## orthorhombic Sn3O2F2 (#36), light: sun, lifetime: 1, gap: HSE06, bands: semilocal
HSE06, with r²SCAN's spin-orbit correction results
theoretical band gap in the cell: 1.40 eV